DFT results

[r²SCAN+D3(BJ)-ATM] gallium(II) sulfide [R-3m, #166]: ΔEf = -0.8 eV atom⁻¹; vs experiment: GaS (P63/mmc): formation enthalpy -209.2 kJ/mol (298 K)
[vdW-DF-cx] MoWTa2Se8 [P3m1, #156] (remark: doubtful: it includes the strain energy of another functional's geometry): ΔEf = -0.7 eV atom⁻¹
[PET-MAD-S 1.6 (machine-learned potential)] TiWTa3C5 [Imm2, #44]: ΔEf = -0.6 eV atom⁻¹
[MACE-MPA-0 (machine-learned potential)] Sn2ZrCa3O9 [Cmmm, #65]: ΔEf = -2.6 eV atom⁻¹
[rSCAN] Ca2ZrTiO6 [Fm-3m] (remark: doubtful: it includes the strain energy of another functional's geometry): ΔEf = -3.4 eV atom⁻¹
[DFT (PBEsol)] CuPt-type In0.5Ga0.5As: ΔEf = -0.2 eV atom⁻¹
[SevenNet-l3i5 (machine-learned potential)] Cd2Zn2S3Se [Cm]: ΔEf = -0.7 eV atom⁻¹
[PET-OMat-S (machine-learned potential)] Sn2NiAg5 [Pm, #6]: ΔEf = 0.0 eV atom⁻¹
[r²SCAN+rVV10] ordered WS0.5Se1.5 [P3m1, #156] (remark: doubtful: it includes the strain energy of another functional's geometry): ΔEf = -0.7 eV atom⁻¹
[DFT (PBE)] Al8N5P3 [P3m1, #156]: ΔEf = -0.8 eV atom⁻¹
[SevenNet-0 (machine-learned potential)] MoTi [Cmmm, #65]: ΔEf = -0.3 eV atom⁻¹
[DFT (PBE)] iridium oxide [P4_2/mnm, #136] (remark: doubtful: it includes the strain energy of another functional's geometry): ΔEf = -0.8 eV atom⁻¹; vs experiment: formation enthalpy -242 kJ/mol (tetragonal)